{"compound": "trirutile zinc tantalate", "system": "Zn_i, under the most favorable growth conditions for the defect", "method": "r2SCAN with HSE06 band edges", "remark": "further charges may be stable", "formation energy at the VBM for charge state +2 [eV]": -4.96}
{"compound": "FeB-type titanium monosilicide(100) slab", "space_group": "No. 62", "system": "top layer Ti, then Si", "method": "r2SCAN", "Δz of surface Ti (positive away from the slab center) [Å]": -0.34}
{"compound": "L21 ScPd2Ga(110) slab", "system": "top layer ScPd2Ga, then ScPd2Ga", "method": "r2SCAN", "Δz of surface Sc (positive away from the slab center) [Å]": 0.06, "Δz of surface Pd (positive away from the slab center) [Å]": -0.13, "Δz of surface Ga (positive away from the slab center) [Å]": -0.03}
{"compound": "gallium vanadate (GaVO4)", "space_group": "No. 63", "system": "Si_V", "method": "r2SCAN with HSE06 band edges", "emission FWHM at 300 K for electron capture in charge state 0 [eV]": 0.68}